Simulation summary

formula	symmetry	case	method	remark	result
Pca2_1 ZrO₂ (001) slab in vacuum (3 cation layers)	-	without surface passivation, polar axis along [001]	HSE06 on r2SCAN+rVV10 geometries	not checked against measurements; it may have no barrier to the lower form; only metastable	electron potential energy in vacuum outside the positive polar surface minus that outside the negative one -2.45 eV
added Ir atom in a-TiO₂	-	midgap Fermi level	DD-PBE0 on r2SCAN geometries	not checked against measurements; a learned potential made the glass	stable charge state q 3 e
monoclinic Ga₂O₃	-	Ca_Ga–F_O, minimum-energy configuration at every charge state	DD-r2SCAN	not checked against measurements	algebraically smallest eigenvalue of P_ij, the elastic dipole tensor, in the 0 charge state (positive if the crystal expands) 13.1 eV; intermediate eigenvalue of the elastic dipole tensor in charge state 0 (positive for lattice expansion) 14.9 eV; elastic dipole tensor, max. principal value (q = 0, > 0 for expansion) 18.5 eV
an N dangling bond (backed by three Ga) with added F near the interface of SiO2 on the polar faces of Al0.25Ga0.75N	-	1.1 Å into the Al0.25Ga0.75N from interface 2, the N face, (000-1), of Al0.25Ga0.75N against SiO2	TASK	one site in one model; one charge is only metastable; a lower structure may be missing; the passivant also bonds to other atoms; a nearby site is lower; a lower state of another sort isn't counted; the same calculation in HSE06 missed its lab check	ε(+1/0) − E_VBM, Al₀.₂₅Ga₀.₇₅N -0.88 eV
a single Ta adatom at a close-packed step of Cu(100)	-	-	transition-state theory on r2SCAN+rVV10	this method missed its lab check on barriers; the adatom is metastable, as it's lower once it enters or rearranges the surface; functionals disagree on its spin; the prefactor is assumed, and may be tenfold off	exchange rate per path for step descent at 25 °C 1e+08 s⁻¹; exchange rate per path for step descent at 100 °C 7.5e+08 s⁻¹; exchange rate per path for step descent at 250 °C 7.4e+09 s⁻¹; exchange rate per path for step descent at 400 °C 2.6e+10 s⁻¹
a-In-Ga-O (cation ratio In:Ga = 3:1)	-	O atom (neighbours In at 2.08 Å (which has 5 O), In at 2.12 Å (5 O), In at 2.12 Å (5 O); 2.68 Å from the defect) at an O vacancy (charge +2; the missing O was bonded to 3 In; nearest metals In at 2.4 Å, In at 2.6 Å, In at 2.8 Å, In at 2.8 Å and Ga at 2.9 Å), smeared by 1 eV, energy axis anchored to the peak position measured for ZnO	r2SCAN with half a core hole	not checked against measurements; a learned potential made the glass	maximum cross-section σ_max of the 1st of 3 O K-edge absorption peaks 1.10 Mb; O K-edge XAS intensity at the top of peak 2 of 3 (as a cross section) 0.81 Mb; O K-edge XAS peak height (absolute cross section, 3rd of 3 peaks) 0.74 Mb
(OH + H)/Si(100)-(2×1) (one pair per dimer, all OH on one side of the row)	-	F atom (in a molecule with no bond to the surface; bonded to C; one of 3 alike) of intact adsorbed CF3COOH, adsorbate coverage of 0.85 per nm²	PBEsol ΔSCF on r2SCAN+rVV10 geometries	the surface is metastable, as it has a lower form; at best metastable, as a reacted form is lower	BE(F 1s) relative to E_vac of the surface prior to adsorption (single-line experimental calibration) 693.08 eV
bare (100) face of TiN	-	C atom (in C4H10AlO; bonded to 3 H and C; one of 2 alike) of the adsorbed product of the step AlMe2(OiPr) → AlMe(OiPr)* + Me*, adsorbate coverage of 0.86 per nm²	r2SCAN ΔSCF on r2SCAN+rVV10 geometries	its lab check passed, but had no case like this; the program warned about the relaxation's electronic state; the product may have lower forms; the hole is probably overscreened in this small cell; a charge-transfer final state, so the main line may lie higher	binding energy of the C 1s photoemission line (zero at the Fermi level, calibrated using one measured line) 286.41 eV
perovskite SrZrO₃:Zn,Nb (1 Zn_Zr + 2 Nb_Zr per 8 f.u.)	-	lowest-energy configuration found, relaxed to zero stress, space group P1̄	r2SCAN+rVV10	not checked against measurements	normalised weight w_O at the valence band edge 0.72; normalised weight w_Zn at the valence band edge 0.24; niobium character of the conduction-band-edge states 0.56; zirconium character of the conduction-band-edge states 0.29; oxygen character of the conduction-band-edge states 0.11
a 6-layer stack of BN in Ab Ca Bc Ca Ab Bc stacking	-	sites lettered from the bottom, anions in capitals	HSE06 on r2SCAN+rVV10 geometries	not checked against measurements	theoretical VBM–CBM gap 5.46 eV
4H-SiC	-	Cl on the C site adjacent to vanadium on the Si site, 4H polytype, charge 0, spin 1, on the quasi-cubic site of C and the quasi-cubic site of Si, about Cs symmetry, nucleus: Si with 4 C at 1.84 to 1.93 Å, 2.7 Å from the atom with the most spin, mean of 2 alike	HSE06	the isotropic part lacks core polarization	A_iso(²⁹Si) -17.9 MHz; ²⁹Si dipolar hyperfine coupling T (A∥ = a_iso + 2T) -0.81 MHz
bare α-Al₂O₃ (0001) substrate	-	surface Al atom (bonded to 3 O, and to N of the adsorbate; 0.4 Å above the adsorbate-free surface's top heavy atom) beside intact adsorbed NH, adsorbate coverage of 0.73 per nm²	HSE06 ΔSCF on r2SCAN+rVV10 geometries	-	Al 2p3/2 core-level shift with respect to the substrate line 0.04 eV
amorphous In-Ga-Zn oxide (In:Ga:Zn = 1:3:2)	-	In atom (bonded to 6 O; 3.83 Å from the defect) at an O vacancy (charge +2; the missing O was bonded to 1 In and 2 Ga; nearest metals Ga at 2.4 Å, In at 2.5 Å, Ga at 2.5 Å, Zn at 2.9 Å and Zn at 3.3 Å)	LAK on r2SCAN geometries	such values missed their lab check, which had only other elements; a learned potential made the glass; the sign means little, as η is near 1	¹¹⁵In NQCC (C_Q) 201 MHz
a-In-Zn-O (cation ratio In:Zn = 2:1)	-	O atom (of a hydroxyl; neighbours Zn at 1.98 Å (which has 5 O), Zn at 2.19 Å (5 O), In at 2.28 Å (4 O); H at 0.976 Å; 0.98 Å from the defect) at interstitial H (charge -1; as a hydroxyl; nearest metals Zn at 2.5 Å, Zn at 2.7 Å, In at 2.7 Å, In at 3.0 Å and In at 3.0 Å)	HSE06 ΔSCF on r2SCAN geometries	a learned potential made the glass; the structure isn't a minimum in HSE06; it may ionize in a larger cell; metals trap two of the electrons, and in HSE06 such forms are almost never as stable as charge +1; includes a lasting rearrangement of the glass; without the cell's charged background, about 0.2 eV higher per unit of positive charge	O 1s core-level binding energy shift relative to the O average in the defect-free film 0.82 eV
α-cristobalite SiO₂(101) with 4.9 single Si-OH groups per nm²	-	reaction O-GeH3* + O3 → O-GeH2(OOOH)* (oxidant's insertion; following O-H* + Ge2H6 → O-GeH3* + GeH4; the grafted Ge is bonded to one O of the surface; GeH3 = germyl), cell cross-section 1.63 nm² parallel to the surface	transition-state theory on HSE06-D3(BJ)//r2SCAN+rVV10	not checked against measurements; one determinant describes ozone poorly	log10 of the rate coefficient in s⁻¹ for crossing the barrier out of the adsorbed state at 300 °C 8.8; log10 of the rate coefficient in s⁻¹ for crossing the barrier out of the adsorbed state at 400 °C 9.2
a-In–Ga–Zn–O with cation ratio In:Ga:Zn = 5:1:6	-	In atom (bonded to 5 O at 2.10 to 2.29 Å), quenched sample no. 6, free of defects	r²SCAN	such values missed their lab check, which had only other elements; a learned potential made the glass	¹¹⁵In NQCC (C_Q) -223 MHz; electric field gradient asymmetry parameter 0.48
zinc-blende GaAs	-	O_As–S_As, charge +1, spin 1/2, about Cs symmetry, nucleus: As with 4 Ga at 2.45 to 2.47 Å, 10.12 Å from the atom with the most spin	HSE06	this charge is never the stable one	spin density integrated over the atom's Voronoi cell 0.004 electrons; p-orbital spin population in the atom's PAW sphere 0.002 electrons
a-In–Ga–Zn–O with cation ratio In:Ga:Zn = 3:2:1	-	O atom (bonded to 1 In and 2 Ga at 1.81 to 2.10 Å), quenched sample no. 3, free of defects	HSE06 on r2SCAN geometries	such values missed their lab check; a learned potential made the glass	¹⁷O quadrupole coupling constant (C_Q) 5.68 MHz
interstitial N near the interface of SiO2 on Si3N4	-	1.1 Å into the amorphous SiO2 from interface 2, bonded to 1 N + 1 Si at charge +1, bonded to 3 Si at charge -3	TASK	one site in one model; its depth differs with its charge; the same calculation in HSE06 missed its lab check	effective correlation energy U (negative for negative-U behavior), charge state 0 -0.14 eV
nitrogen substituting for oxygen in amorphous gallium zinc oxide with Ga:Zn = 1:1	-	per-site values, averaged	HSE06 (relaxed in HSE06)	a learned potential made the glass; not checked against measurements, and a related check on crystals missed	reaction energy for filling the oxygen vacancy with ½N₂ (charge state 0 → -1, Fermi level at the CBM, negative if favorable) -0.43 eV; reaction energy for filling the oxygen vacancy with ½N₂ (charge state +2 → -1, Fermi level at the CBM, negative if favorable) -1.74 eV
MgZnSe₂	#115	Kᵢ center, ordered phase of the alloy	HSE06	the carriers may be the host's own; a lower state may be missing; a further charge may be stable; this method missed its lab check	highest stable defect charge state 1 e; lowest stable charge state 0.00 e
NiF₂(110) slab	-	reaction Ni(PMe3)* + PMe3(g) → Ni(PMe3)2* at a top Ni atom (originally bonded to 5 F), simulation cell with a 1.20 nm² cross-section parallel to the surface	rev-vdW-DF2//r2SCAN+rVV10	not checked against measurements; its electronic state is in doubt	reaction energy for uptake of the ligand -0.62 eV
rutile GeO2	P42/mnm	W on Ge's site, charge +1, spin 1/2, about D2h symmetry, nucleus: O with 3 Ge at 1.87 to 1.92 Å, 3.46 Å from the atom with the most spin, mean of 4 alike	HSE06	-	p-orbital spin population in the atom's PAW sphere 0.005 electrons
pristine Rh(111)	-	F atom (bonded to 2 Rh of the surface) of reacted ClF3 (split into Cl (on Rh) and 3 × F (on Rh)), adsorbate coverage of 1.01 per nm²	PBEsol ΔSCF on r2SCAN+rVV10 geometries	not checked against measurements; other products may be lower	ΔE_B(F 1s) + Φ(adsorbate-free surface), relative to the average over 3 F bonded to Cl in gaseous ClF₃ -5.27 eV
NH₃-promoted Si–N hydrolysis of the silicon nitride model cluster Si(NH₂)F₂-N(SiH₃)₂ in water	-	plus 3 explicit H2O, etchant conc. 1 M, proceeding associatively	LC-ωPBE-D3(BJ)/SMD//B3LYP-D4	this method missed its lab check	Gibbs free energy change from the separated reactants to the product complex at 25 °C -50.6 kJ/mol
bare Mo(110) surface	-	band of the C-C stretch of CH bonded to two C and Mo (mixed with the bend of CH bonded to two C and Mo; bend of CH bonded to two C and two Mo; the 3rd highest in wavenumber of 3 such; one mode per cell) at the reacting site after the step aniline → NHPh* + H* (aniline dissociates at a bond to H), cell covering 1.1 square nanometres	rev-vdW-DF2	such values missed their lab check in r2SCAN+rVV10; the product may have lower forms	harmonic frequency 966 cm⁻¹
Ti₂AlC	#194	F interstitial migration, along the fastest axis, parallel to the (001) plane, HF and H₂ partial pressures of 1 bar each, dilute-solution approximation, compound formation neglected	RPBE + harmonic transition-state theory on rescaled r2SCAN geometries and vibrations	not checked against measurements; one saddle of the network is mostly a move of host atoms, with an assumed prefactor	base-10 logarithm of the permeability in atoms per meter per second at 100 °C 5.3; base-10 logarithm of the permeability in atoms per meter per second at 400 °C 10.9; base-10 logarithm of the permeability in atoms per meter per second at 800 °C 13.7
a-In-Zn-O (cation ratio In:Zn = 1:1)	-	O atom (bonded to 3 In; 2.80 Å from the defect) at interstitial H (charge -1; as H on metal; nearest metals Zn at 1.7 Å, In at 1.9 Å, Zn at 2.9 Å, Zn at 3.3 Å and Zn at 3.4 Å)	LAK on r2SCAN geometries	such values missed their lab check; a learned potential made the glass; usually not the lowest form at this charge; includes a lasting rearrangement of the glass	¹⁷O quadrupole coupling constant (C_Q) 5.00 MHz
added W atom in a-HfO₂	-	charge state q = +5, arithmetic mean over cells	DD-PBE0 on r2SCAN geometries	not checked against measurements; a learned potential made the glass; a saddle is unconfirmed; a lower path may be missing	migration energy barrier to a distance of 10 Å, referenced to the lowest site 6.94 eV
Ru(0001) with one hcp-bound O atom per four top-layer Ru atoms (2×2 periodicity)	-	surface O atom (bonded to 2 Ru, and to C of the adsorbate; 0.4 Å above the adsorbate-free surface's top heavy atom) beside intact adsorbed CpH, adsorbate coverage of 0.99 per nm²	r2SCAN+rVV10	a bond of the surface opens	distance from O to its nearest bonded Ru neighbour 2.08 Å; d_max(O–Ru) 2.16 Å; O–C bond length to the adsorbate 1.44 Å
RhAl	#221	Ca_Rh center, chemical potentials bounded by the elemental phases or spontaneous vacancy formation, competing compounds not considered	RPBE on r2SCAN geometries	not checked against measurements; may not be converged with the cell's size	defect formation energy of dissolved Ca, Rh-rich chemical potentials, bulk Ca reference 3.84 eV; defect formation energy of dissolved Ca, Al-rich chemical potentials, bulk Ca reference 2.25 eV
Hf₀.₅Zr₀.₅O₂ on Si(001) with an interfacial SiO₂ layer	-	Si dangling bond (backed by three Si) (charge -1; 0.2 Å into the Si from the Si/SiO2 interface at the channel's upper face; nearest its centre are Si at 0.0 Å, Si at 2.4 Å and Si at 2.4 Å) in a stack	PBEsol on HSE06 geometries	atoms' shifts narrowly missed their lab check; one small model of the interface	defect-induced Si 2p core-level binding energy shift (initial-state approximation, mean of 2 atoms at 3.9 Å from the defect centre) -0.33 eV; defect-induced Si 2p core-level binding energy shift (initial-state approximation, mean of 2 atoms at 4.0 Å from the defect centre) -0.33 eV; change in initial-state O 1s binding energy caused by the defect at one atom 4.0 Å from its centre -0.30 eV; change in initial-state O 1s binding energy caused by the defect at one atom 4.1 Å from its centre -0.17 eV; change in initial-state O 1s binding energy caused by the defect at one atom 4.2 Å from its centre -0.30 eV; defect-induced Si 2p core-level binding energy shift (initial-state approximation, mean of 2 atoms at 4.2 Å from the defect centre) -0.27 eV